SiH2Cl2/amorphous InGaZnO4 adsorption system with a bare substrate, 0.86 intact molecules per nm²
functional: r2SCAN+rVV10
remark: one small patch, and a learned potential made the glass; at best metastable, as a reacted form is lower in r2SCAN+rVV10
net Bader charge on the adsorbate: 0.07 e
vacuum level shift on adsorption: -0.80 eV

Cu in Fm-3m, Zr-N pair (Zr on Cu's site and interstitial N), 108-site supercell
functional: r²SCAN
remark: not checked against measurements; only an order of magnitude, with no vibrational entropy
log10 of the equilibrium pairing constant (the pairs' concentration over the product of the lone atoms', all per host atom, in dilute solution at 100 °C): 16.2
log10 of the equilibrium pairing constant (the pairs' concentration over the product of the lone atoms', all per host atom, in dilute solution at 400 °C): 9.4